Crystal, Theory, Result
"half-Heusler LiAlSi(110) with a cubic BaTe(100) overlayer, lattice match 2", r²SCAN+rVV10 with HSE06 band edges, barrier height for holes going from the film to the substrate -1.21 eV; barrier height for electrons going from the substrate to the film 0.373 eV
tetragonal K2HgO2(001) with a trigonal ZrS2(0001) overlayer, r²SCAN+rVV10 with HSE06 band edges, barrier height for holes going from the film to the substrate -0.890 eV; barrier height for electrons going from the substrate to the film -2.51 eV
"SiC(110) [F-43m] grown on γ-Sr2GeSe4(010), lattice match 2", r²SCAN+rVV10, W_sep 0.846 J m⁻²; shortest film–substrate distance 2.35 Å; dipole-induced potential shift at the interface 1.27 eV
cubic BaTe(100) with a cubic C(100) overlayer, r²SCAN+rVV10 with HSE06 band edges, barrier height for holes going from the film to the substrate -1.04 eV; barrier height for electrons going from the substrate to the film 2.22 eV